DFT results

1. bare W(110), reaction Hf(NMe2)4 → C8H23HfN4* + H* (by C-H scission; Hf(NMe2)4 = tetrakis(dimethylamido)hafnium) at a full inhibitor layer of butanethiol (bound by BuSH → C4H9* + S* + ½ H2; 2.7 per nm²), 1.48 nm² cell, gas at 10 Pa: transition-state theory on rev-vdW-DF2//r²SCAN+rVV10 (remark: not checked against measurements; with estimated vibrations) Arrhenius activation energy for reaction from the adsorbed state (250 °C) 0.64 eV, log10 of the rate constant from the adsorbed state in s⁻¹ at 250 °C 2.4, log10 of the rate constant of the reverse reaction in s⁻¹ at 250 °C 9.5, decadic logarithm of the reaction probability per incident molecule at 250 °C -10.4
2. clean Mo(110), reaction MoO2Cl2 → MoO2Cl* + Cl* at a full inhibitor layer of ethanethiol (bound by EtSH → C2H5S* + ½ H2; 5.9 per nm²), less one molecule per cell,, 10 Pa gas pressure, 1.54 nm² cell: transition-state theory on rev-vdW-DF2//r²SCAN+rVV10 (remark: not checked against measurements; from a constrained structure, not a true saddle; the adsorbed precursor is ionized, so this holds only at about one per cell; the rate leaves out the wait in a deeper state, so may be far too fast; the top may be a constrained point on the way into the layer; with estimated vibrations) Arrhenius activation energy for reaction from the adsorbed state (400 °C) 0.13 eV, log10 of the rate constant from the adsorbed state in s⁻¹ at 400 °C 11.2
3. a-Si3N4 with 4.3 NH2/nm² and 4.3 NH/nm², reaction Ru(chd)(CO)3 → RuC9H8O3(NH2)* (in which the surface's Si-N bond parts, with what it took from the surface in brackets; Ru(chd)(CO)3 = tricarbonyl(1,3-cyclohexadiene)ruthenium) at a full inhibitor layer of acetic acid (bound by AcOH + NH2* → C2H3O2* + NH3; 4.3 per nm²), less one molecule per cell,, 10 Pa gas pressure, 1.16 nm² cell: transition-state theory on rev-vdW-DF2//r²SCAN+rVV10 (remark: not checked against measurements; its edge-sharing tetrahedra may be unusually reactive; one patch of a glass that a learned potential made; the slab has a lower form; with estimated vibrations) Arrhenius activation energy for reaction from the adsorbed state (250 °C) 1.35 eV, log10 of the rate constant from the adsorbed state in s⁻¹ at 250 °C -2.1, log10 of the rate constant of the reverse reaction in s⁻¹ at 250 °C -0.8, log10 of the forward turnover frequency in s⁻¹ at 250 °C, neglecting the reverse reaction -11.0
4. clean Cu(111), reaction Hthd → thd* + H* (by O-H scission; Hthd = 2,2,6,6-tetramethyl-3,5-heptanedione (enol)), 10 Pa gas pressure, 1.48 nm² cell: transition-state theory on optB88-vdW//r²SCAN+rVV10 (remark: r2SCAN+rVV10 missed its lab check on sticking probabilities) Arrhenius activation energy for reaction from the adsorbed state (250 °C) 1.01 eV, log10 of the rate constant from the adsorbed state in s⁻¹ at 250 °C 3.4, log10 of the rate constant of the reverse reaction in s⁻¹ at 250 °C 4.5, decadic logarithm of the reaction probability per incident molecule at 250 °C -5.3
5. a-SiO2 with a surface OH coverage of 4.1 per nm², reaction O-H* + CoCp2 → O-Co(C5H5)* + CpH (CoCp2 = bis(cyclopentadienyl)cobalt) at a full inhibitor layer of bis(dimethylamino)dimethylsilane (bound by SiMe2(NMe2)2 + H* → SiC4H12N* + C2H7N; 2.1 per nm²), less one molecule per cell,, 10 Pa gas pressure, 1.45 nm² cell: transition-state theory on optB88-vdW//r²SCAN+rVV10 (remark: not checked against measurements; from a constrained structure, not a true saddle; one patch of a glass that a learned potential made; the reference layer relaxed to a lower form; the slab has a lower form; with estimated vibrations) Arrhenius activation energy for reaction from the adsorbed state (250 °C) 1.17 eV, log10 of the rate constant from the adsorbed state in s⁻¹ at 250 °C -0.1, log10 of the rate constant of the reverse reaction in s⁻¹ at 250 °C 4.3, decadic logarithm of the reaction probability per incident molecule at 250 °C -8.3
6. amorphous Al2O3 with 7.2 OH per nm², reaction Mo(CO)6 → Mo(CO)5* + CO at a full inhibitor layer of 1,3-dimethylimidazol-2-ylidene (bound by IMe → IMe*; 0.9 per nm²), 1.11 nm² cell, gas at 10 Pa: transition-state theory on optB88-vdW//r²SCAN+rVV10 (remark: not checked against measurements; one patch of a glass that a learned potential made; the slab has a lower form; with estimated vibrations) Arrhenius activation energy for reaction from the adsorbed state (250 °C) 1.01 eV, log10 of the rate constant from the adsorbed state in s⁻¹ at 250 °C 2.8, log10 of the rate constant of the reverse reaction in s⁻¹ at 250 °C 6.9, decadic logarithm of the reaction probability per incident molecule at 250 °C -5.0
7. bare Ru(0001), reaction Hf(OiPr)4 → C12H27HfO4* + H* (by C-H scission; Hf(OiPr)4 = tetraisopropoxohafnium) at a full inhibitor layer of aniline (bound by aniline → C6H6N* + ½ H2; 1.9 per nm²), less one molecule per cell,, 1.57 nm² cell, gas at 10 Pa: transition-state theory on rev-vdW-DF2//r²SCAN+rVV10 (remark: not checked against measurements; with estimated vibrations) Arrhenius activation energy for reaction from the adsorbed state (250 °C) 0.83 eV, log10 of the rate constant from the adsorbed state in s⁻¹ at 250 °C 5.1, log10 of the rate constant of the reverse reaction in s⁻¹ at 250 °C 6.8, decadic logarithm of the reaction probability per incident molecule at 250 °C 0.0
8. a-HfO2 with a surface OH coverage of 6.7 per nm², reaction O-H* + HfCp(NMe2)3 → O-Hf(C5H5)(NMe2)2* + HNMe2 (HfCp(NMe2)3 = (cyclopentadienyl)tris(dimethylamido)hafnium) at a full inhibitor layer of (dimethylamino)trimethylsilane (bound by SiMe3(NMe2) + H* → SiC3H9* + C2H7N; 2.5 per nm²), less one molecule per cell,, 10 Pa gas pressure, 1.19 nm² cell: transition-state theory on HSE06-D3(BJ)//r²SCAN+rVV10 (remark: not checked against measurements; one patch of a glass that a learned potential made; with estimated vibrations) Arrhenius activation energy for reaction from the adsorbed state (250 °C) 0.63 eV, log10 of the rate constant from the adsorbed state in s⁻¹ at 250 °C 4.2, decadic logarithm of the reaction probability per incident molecule at 250 °C -6.7
9. a-TiO2 with a surface OH coverage of 4.1 per nm², reaction C6H6N* + H2 → aniline + H* at a full inhibitor layer of aniline (bound by aniline + OH* → C6H6N* + H2O; 2.7 per nm²), 10 Pa gas pressure, 1.46 nm² cell: transition-state theory on HSE06-D3(BJ)//r²SCAN+rVV10 (remark: r2SCAN+rVV10 missed its lab check on layers' densities and losses; one patch of a glass that a learned potential made) Arrhenius activation energy for reaction from the adsorbed state (250 °C) 1.12 eV, log10 of the rate constant from the adsorbed state in s⁻¹ at 250 °C -0.3, log10 of the rate constant of the reverse reaction in s⁻¹ at 250 °C 6.7, Arrhenius activation energy of the gaseous product's desorption step, 250 °C 1.16 eV, log10 of the rate coefficient for desorption of the gaseous product in s⁻¹ at 250 °C 6.8, decadic logarithm of the reaction probability per incident molecule at 250 °C -13.1
10. bare TiN(100), reaction Hf(OiPr)4 → C12H27HfO4* + H* (by C-H scission, on the surface's metal atoms; Hf(OiPr)4 = tetraisopropoxohafnium), 1.78 nm² cell, gas at 10 Pa: transition-state theory on r²SCAN+rVV10 (remark: this method missed its lab check on sticking probabilities) Arrhenius activation energy for reaction from the adsorbed state (250 °C) 1.67 eV, log10 of the prefactor of the reaction from the adsorbed state in s⁻¹ at 250 °C 12.4, log10 of the rate constant from the adsorbed state in s⁻¹ at 250 °C -3.7, log10 of the rate constant of the reverse reaction in s⁻¹ at 250 °C 2.5, decadic logarithm of the reaction probability per incident molecule at 250 °C 0.0